{"formula": "interface between amorphous P0.9Al0.1O2.4 and GaN", "xc": "r2SCAN meta-GGA", "remark": "a learned potential made the glass", "insulator density [g/cm³]": 1.849, "insulator's optical permittivity": 1.943}
{"formula": "interface between amorphous MgO and 3C-SiC", "xc": "r2SCAN meta-GGA", "remark": "a learned potential made the glass; this method failed its lab check", "insulator density [g/cm³]": 2.906, "insulator's optical permittivity": 2.899}
{"formula": "interface between amorphous Ta0.7Al0.3O2.2 and 4H-SiC", "xc": "r2SCAN meta-GGA", "remark": "a learned potential made the glass", "insulator density [g/cm³]": 5.950, "insulator's optical permittivity": 3.362}
{"formula": "interface between amorphous PrO0.91N0.39 and Si", "xc": "r2SCAN meta-GGA", "remark": "a learned potential made the glass; this method failed its lab check", "insulator density [g/cm³]": 6.056, "insulator's optical permittivity": 5.575}